Computed values

LaRu₂Si₂ (I4/mmm), neutral Si_Ru center, vs. pure elements, 25 atoms/cell; PET-OMAD-S (machine-learned potential); E_form: 1.08 eV
monoclinic ZrO₂, neutral Liᵢ center, Zr-rich environment, 24 atoms per supercell; GGA-PBE; E_form: 0.90 eV
Ga2AlSb3 (P3m1), neutral Ga vacancy (site 2 of 2), 24-atom cell, from the pure elements; PET-OMat-S (machine-learned potential); E_form: 2.09 eV
MgCu₂ Laves phase, neutral Cu_Mg center, Cu-rich environment, 24 atoms per supercell; PET-MAD-S 1.6 (machine-learned potential); E_form: 0.42 eV
PdPtTe2 (R3m), neutral Pd interstitial, 28-atom cell, from the pure elements; DFT-LDA (remark: doubtful: it includes the strain energy of another functional's geometry); E_form: -0.31 eV
RuNbO₄ (Cmmm), neutral V_Ru center, vs. pure elements, 24 atoms/cell; GGA-PBEsol; E_form: 0.84 eV
InSb₃Te₆ (Cm), neutral V_Sb center (site 3 of 3), vs. pure elements, 30 atoms/cell; PBE+D3(BJ); E_form: 1.62 eV
Pb₂ZrTiO₆ (Amm2), neutral V_O center (next to 2 Ti), vs. pure elements, 30 atoms/cell; GGA-PBEsol (remark: doubtful: it includes the strain energy of another functional's geometry); E_form: 4.74 eV
ordered GeS₀.₂Te₀.₈ (Cm), neutral V_Ge center (site 2 of 5), vs. pure elements, 30 atoms/cell; rev-vdW-DF2 (remark: doubtful: it includes the strain energy of another functional's geometry); E_form: 0.72 eV
InGa3S4 (P3m1), neutral S vacancy (site 3 of 4), 32-atom cell, from the pure elements; r²SCAN+D4; E_form: 3.61 eV
ordered Ge₁.₅Si₁.₅N₄ (Pm), neutral V_N center (site 2 of 8), vs. pure elements, 28 atoms/cell; GGA-PBEsol; E_form: 3.32 eV
ordered WS₁.₅Se₀.₅ (P3m1), neutral V_W center (next to 6 S), vs. pure elements, 24 atoms/cell; rev-vdW-DF2; E_form: 6.15 eV
FeSi-type CoSi, neutral V_Co center, Si-rich environment, 32 atoms per supercell; r²SCAN; E_form: 0.33 eV
BeZn₃O₄ (I4̄2m), neutral V_Be center, vs. pure elements, 32 atoms/cell; SevenNet-0 (machine-learned potential); E_form: 8.14 eV
rutile TiO2 (P42/mnm), neutral Li interstitial, 24-atom cell, O-rich; GGA-PBEsol; E_form: -1.21 eV
KSrNbPO6 (F-43m), neutral Sr vacancy, 40-atom cell, from the pure elements; r²SCAN; E_form: 2.46 eV
YScIn₂Al₂N₆ (P3m1), neutral V_Al center (site 2 of 2), vs. pure elements, 36 atoms/cell; SevenNet-0+D3(BJ) (machine-learned potential); E_form: 5.81 eV
SnSi₄CGe₄ (Cm), neutral V_Si center (site 3 of 4), vs. pure elements, 30 atoms/cell; SevenNet-0 (machine-learned potential) (remark: doubtful: it relaxed to a cell whose proportions differ from the given one's by over 8%); E_form: 0.16 eV
SnSi2C3 (P3m1), neutral Si-on-Sn antisite, 54-atom cell, from the pure elements; GGA-PBEsol; E_form: -2.73 eV
KLi₄NbO₅ (P1̄), neutral V_O center (site 3 of 5), vs. pure elements, 44 atoms/cell; r²SCAN; E_form: 6.82 eV
Ba₂FeNbO₆ (P4/mmm), neutral V_O center (next to 1 Fe and 1 Nb), vs. pure elements, 30 atoms/cell; GGA-PBEsol (remark: not the ground state); E_form: 3.99 eV
Si, neutral V_Si center, vs. pure elements, 32 atoms/cell; GGA-PBE; E_form: 3.75 eV; vs experiment: Si (Fd-3m): vacancy formation energy = 3.85 eV (neutral vacancy)
ordered Sn₀.₂Si₀.₈C (R3m), neutral V_Sn center, vs. pure elements, 40 atoms/cell; vdW-DF2 (remark: doubtful: it includes the strain energy of another functional's geometry); E_form: 1.42 eV
ordered In₀.₁₂₅Ga₀.₈₇₅As (P1), neutral V_Ga center (site 7 of 7), vs. pure elements, 32 atoms/cell; MACE-MPA-0 (machine-learned potential); E_form: 2.33 eV
lacunar spinel GaTa₄Se₈, neutral Taᵢ center, vs. pure elements, 26 atoms/cell; GGA-PBE (remark: doubtful: it includes the strain energy of another functional's geometry); E_form: 2.56 eV
Bi₃SbTe₆ (Cm), neutral Bi_Te center (site 4 of 6), vs. pure elements, 30 atoms/cell; PBE+D3(BJ); E_form: 0.75 eV
BP (Imm2), neutral V_B center, -1.2% biaxial (110) strain, 32-atom supercell, B-rich conditions; PW91 (remark: doubtful: it includes the strain energy of another functional's geometry); E_form: 3.90 eV
beta-SiC, neutral V_C center, C-rich environment, 54 atoms per supercell; MACE-MPA-0 (machine-learned potential); E_form: 3.16 eV
YTiGe (P4/nmm), neutral Y interstitial, 24-atom cell, from the pure elements; r²SCAN; E_form: 4.09 eV
W3MoSe4Te4 (Pm), neutral W-on-Te antisite (site 4 of 4), 24-atom cell, from the pure elements; optB88-vdW (remark: doubtful: it includes the strain energy of another functional's geometry); E_form: 4.02 eV
In2Ge2O7 (Fd-3m), neutral O interstitial, 44-atom cell, from the pure elements; MACE-MPA-0 (machine-learned potential); E_form: 2.01 eV
zinc-blende ZnSe (F-43m), neutral Se vacancy, 32-atom cell, Se-rich; MACE-MPA-0 (machine-learned potential); E_form: 3.58 eV